First-principles data

compound	symmetry	case	functional	remark	result
Ba2CdP2	Cmc21	-	DFT (PBEsol)	-	hole mass (harmonic mean over directions) 0.324 m_e; shear modulus (Hill average) 25.24 GPa; Young's modulus (Hill average) 63.34 GPa; Poisson's ratio (Hill average) 0.255; longitudinal speed of sound in a polycrystal 3.901 km/s
Cd3MgS3Se	Pmm2	-	DFT (PBEsol)	-	hole mass (harmonic mean over directions) 0.364 m_e
HgIn2PbCl4	C2/m	-	DFT (PBEsol)	doubtful: it relaxed to a cell whose proportions differ from the given one's by over 8%	hole mass (harmonic mean over directions) 0.528 m_e; shear modulus (Hill average) 8.16 GPa; Young's modulus (Hill average) 21.63 GPa; Poisson's ratio (Hill average) 0.325; longitudinal speed of sound in a polycrystal 2.347 km/s
NaGaSe2	I-42d	-	r2SCAN meta-GGA	-	hole mass (harmonic mean over directions) 0.533 m_e; shear modulus (Hill average) 8.85 GPa; Young's modulus (Hill average) 24.30 GPa; elastic constant C11 66.97 GPa; elastic constant C12 25.55 GPa; elastic constant C13 27.93 GPa
SrSiAs2	I-42d	-	DFT (PBEsol)	-	hole mass (harmonic mean over directions) 0.231 m_e; shear modulus (Hill average) 20.20 GPa; Young's modulus (Hill average) 53.29 GPa; elastic constant C11 114.7 GPa; elastic constant C12 47.96 GPa
PtSe2Br2	C2/m	-	optB88-vdW	-	hole mass (harmonic mean over directions) 0.658 m_e
Cs6KNaS4	I-42m	-	r2SCAN meta-GGA	-	hole mass (harmonic mean over directions) 2.235 m_e
CdI2-type hafnium diselenide	-	freestanding sheet, thickness of 4 layers	r²SCAN+D3(BJ)	-	hole mass (harmonic mean over directions) 0.205 m_e